1. bare, unpassivated (110) NiAl, surface Ni atom (bonded to 6 Al and 4 Ni, and to Cl of the adsorbate; 0.1 Å below the adsorbate-free surface's top heavy atom; one of 4 alike) beside reacted PCl3 (split into P (on Al and Ni) and 3 × Cl (on Al and Ni)), adsorption density 1.08 nm⁻²: PBEsol ΔSCF on r2SCAN+rVV10 geometries (remark: its lab check passed, but had no case like this; other products may be lower) core-level Ni 2p3/2 binding energy (from the Fermi level, calibrated to one measured line) 852.50 eV, core-level Ni 2p3/2 binding-energy shift (relative to the substrate's own line) -0.37 eV